According to r2SCAN+U, triclinic Na12Co4O(CO3)8Cl3 in P-1, no. 2 has a bulk modulus B of 49 GPa.
According to r2SCAN+rVV10, a (001)-oriented surface of tetragonal NiSe in P4/nmm, no. 129 has a vacuum work function of 5.11 eV.